Formula  Space group  Case  Functional  Theoretical smallest direct gap [eV]
HfZr3S8  P-4m2  under 3 GPa  HSE06@PBE  1.847